Q: What does r2SCAN on HSE06 geometries give for Fe on the Al site in alpha-aluminum oxide in R-3c (charge 0, spin 5/2, about C3 symmetry, nucleus: Al with 6 O at 1.85 to 1.97 Å, 3.56 Å from the atom with the most spin, mean of 3 alike)?
A: The ²⁷Al quadrupolar coupling constant is 2.08 MHz and the site spin magnetisation (Voronoi-cell integration) is 0.003 electrons.